Calculated properties

According to HSE06 at r2SCAN's lattice, substitutional N on the O site neighboring substitutional Ga on the Al site in θ-Al2O3 (q = -1, 4-coordinate O site, point group Cs) has a d(N–Ga) at the defect of 1.809 Å.